| Formula | Space group | Case | Theory | Remark | Result | expt. |
|---|---|---|---|---|---|---|
| InAlGaAs3 | C2221 | (110) surface, 16.5 Å film | PBEsol | - | E_vac − E_VBM 4.73 eV | - |
| (10-11)-oriented Au2In3Sn surface | R-3m | film 12.0 angstroms in thickness | vdW-DF-C09 | doubtful: it includes the strain energy of another functional's geometry | specific surface energy 0.89 J m-2 | - |
| NbNiAl2 | I-4m2 | - | PBEsol | - | density of electronic states g(E) within roughly 0.2 eV on either side of the Fermi level 0.872 states/eV per atom; ⟨vF⟩ 2.856 10⁵ m/s | - |
| (0 1 0)-oriented hafnium silicate surface | Cmmm | film 9.8 angstroms in thickness | PBEsol | - | specific surface energy 1.52 J m-2 | - |
| (10-10)-oriented TiNi2Al3 surface | P-3m1 | film 4.8 angstroms in thickness | LDA | - | density of electronic states g(E) within roughly 0.2 eV on either side of the Fermi level 0.898 states/eV per atom | - |
| (1 0 0)-oriented Ag2CuSn surface | Pmn2_1 | film 4.6 angstroms in thickness | PET-OMat-S (machine-learned potential) | - | specific surface energy 0.61 J m-2 | - |
| PtNiZn2 | Pmmm | - | r2SCAN | - | density of electronic states g(E) within roughly 0.2 eV on either side of the Fermi level 0.245 states/eV per atom | - |
| Mo3Te2Se4 | - | sheet | PBEsol | - | ⟨dNN⟩ 2.558 Å; separation of the outermost nuclei along the surface normal 3.752 Å; lattice parameter a 5.772 Å; mean bond length at the Te site for 3-fold coordination 2.697 Å; mean bond length at the Se site for 3-fold coordination 2.519 Å | - |
| MgPbO2 | P4mm | - | LDA (VWN) | - | calculated bandgap 1.76 eV | - |
| (10-10)-oriented wurtzite zinc sulfide surface | - | film 6.6 angstroms in thickness | r2SCAN | - | EA 3.30 eV | ZnS (phase not stated): electron affinity = 3.9 eV (300 K) |
| ScZnAlO4 | R3m | - | PBEsol | - | calculated bandgap 3.19 eV | - |
| (1 0 0)-oriented ordered Cs0.5K0.5HF2 surface | I422 | film 8.9 angstroms in thickness | HSE06@PBE | doubtful: the cells may differ in a second way, such as a distortion that only some of them made, so their differences needn't come from the stated change | EA 0.92 eV | - |
| NaAlSi | - | (100) film, thickness ≈ 8 Å, Sn substituted for the outermost Al | LDA | - | ⟨dNN⟩ 2.688 Å; separation of the outermost nuclei along the surface normal 6.687 Å; nearest-neighbour distance from a substitution site to the rest of the slab 2.632 Å | - |
| Cd3Hg3Se2Te4 | P1 | V_Se^{0} defect (site 1 of 2), calculated in a cell of 24 atoms | r2SCAN+D3(BJ) | - | calculated maximum bandgap in the neighbourhood of the Fermi energy 0.705 eV; calculated occupied-unoccupied gap 0.705 eV | - |
| ordered In0.4Al0.6As0.8Sb0.2 | R3m | - | PBE | - | calculated direct band gap 0.146 eV | - |
| quartz (silica) | P3_121 | (0001) surface plane, film 5.5 angstroms in thickness | LDA | - | EA 4.64 eV | SiO2 (phase not stated): electron affinity = 0.9 eV |